Simulation summary

Y2SnSe (R-3m) / r2SCAN+rVV10 / Se 4p PDOS per atom integrated over occupied states: 4.7 / occupied Se 4p band centre relative to EF: -4.44 eV